First-principles data

- rhombohedral BaCaGaIr (space group R3m), neutral Ca-on-Ba antisite, 28-atom cell, from the pure elements: r2SCAN+SOC (remark: doubtful: it includes the strain energy of another functional's geometry) formation energy E_f -0.13 eV
- hexagonal Ag2S6TeV3 (space group P-62m), Zn substituting for Ag, 1 in 6: PBEsol mean density of states in a window of roughly ±0.4 eV centred on E_F 0.335 states/eV per atom
- hexagonal Al6CaPt4 (space group P-6m2), Ge substituting for Al (5-fold site), 1 in 18: PBEsol mean density of states in a window of roughly ±0.4 eV centred on E_F 0.366 states/eV per atom
- orthorhombic Au3InNi8Zn4 (space group Immm): EV93 mean density of states in a window of roughly ±0.4 eV centred on E_F 0.677 states/eV per atom
- tetragonal O4PtSn (space group I4_1md), Fe substituting for Pt, 25% Fe: HSE06 (remark: doubtful: the moment doesn't fit the electron count, so bands are partly filled on this k-mesh) calculated max. energy gap near E_F 1.962 eV, calculated E_gap (HOMO-LUMO) 0.000 eV, net magnetic moment of the simulation cell (spin only) 5.5 μ_B, largest local spin magnetic moment μ_spin 4.185 μ_B
- 211 MAX phase AlCTa2, (10-10) surface plane, 8.0 Å film: r2SCAN+SOC mean density of states in a window of roughly ±0.2 eV centred on E_F 0.487 states/eV per atom
- FeGa6Y2, (111) surface slab, about 15 Å thick (on the ordered crystal's own axes): PBEsol mean density of states in a window of roughly ±0.2 eV centred on E_F 0.483 states/eV per atom, spin polarization near E_F -22.38 %, largest local spin magnetic moment μ_spin 1.910 μ_B
- trigonal Be2CaP2 (space group P-3m1), (11-20) surface plane, 9.3 Å film: WC IP 4.08 eV